First-principles data

Compound & Space group & Functional & Bulk modulus [GPa] \\
\hline
NbW$_3$RuC$_5$ & P3m1 & PET-OMat-S (machine-learned potential) & 337 \\
Mg$_2$VO$_3$ & C2/m & r2SCAN & 175 \\
K$_2$AuBr$_3$Cl & Amm2 & MACE-MPA-0 (machine-learned potential) & 11 \\
MgCd2Hg2Se5 & R3m & PET-OMat-S (machine-learned potential) & 43 \\
NaGeP & P3m1 & LDA & 44 \\
RbKAg$_2$Te$_2$ & P-3m1 & MACE-MPA-0 (machine-learned potential) & 21 \\
Mg$_2$HgO$_3$ & Cmcm & PET-OMat-S (machine-learned potential) & 124 \\
ThSe$_2$Cl$_2$ & C2/m & rVV10 & 23 \\